{"formula": "SrCa3B16O28", "sg": "Pm", "xc": "r²SCAN", "energy relative to competing phases [meV atom⁻¹]": 5}
{"formula": "Ba₂SnTe₃", "sg": "Imm2", "xc": "r2SCAN+rVV10", "D_calc [g/cm3]": 5.33, "energy relative to competing phases [meV atom⁻¹]": 48, "energy of cohesion [eV atom⁻¹]": 4.03}
{"formula": "CsPdF5", "sg": "P-1", "case": "no spin", "xc": "r2SCAN+rVV10", "shear modulus [GPa]": 11, "tensile modulus [GPa]": 29}
{"formula": "La2Cu2I", "sg": "P63/mmc", "xc": "GGA-PBE", "D_calc [g/cm3]": 6.32, "energy of cohesion [eV atom⁻¹]": 3.97, "DOS at the Fermi level [per eV per atom]": 0.76}